Computed values

* Sc8RhCu2 (C2/m): r²SCAN bulk modulus 79 GPa
* Cu7Ag (C2/m): r²SCAN bulk modulus 152 GPa
* CaZnGa (C2/m): r²SCAN bulk modulus 55 GPa
* NiPdSi2 (P21/m): r²SCAN bulk modulus 172 GPa
* ScRh2Sn2 (Pmmn): r²SCAN bulk modulus 131 GPa
* LaCo2Al10 (Cmcm): r²SCAN bulk modulus 112 GPa
* La10In3As3 (P-62m): r²SCAN bulk modulus 50 GPa
* NaBaP3O6N3H3 (C2/m): r²SCAN bulk modulus 50 GPa
* CsPt2Te3 (R-3m): r2SCAN+rVV10 bulk modulus 27 GPa
* BaCa2F6 (C2/m): r²SCAN bulk modulus 40 GPa
* BaSrFe2O6 (P4/mmm): r2SCAN+U bulk modulus 157 GPa
* Ba2SrCaTe4 (P2/m): r2SCAN+rVV10 bulk modulus 35 GPa
* ZnHfN2 (I-42d): r²SCAN bulk modulus 154 GPa
* Mg2Pd4GaSn (R-3m): r²SCAN bulk modulus 129 GPa
* Cr3NiP4 (Pm): r²SCAN bulk modulus 111 GPa
* Ag2AlAsS4 (P1): r²SCAN bulk modulus 27 GPa